Simulation summary

La3Ni4P4O2 (I4/mmm), interstitial C; r2SCAN; E_bind (single C interstitial): -0.88 eV; relaxation volume of one C interstitial: 4.9 Å³; change in the cell's net magnetic moment due to a single carbon interstitial: 0.00 Bohr magnetons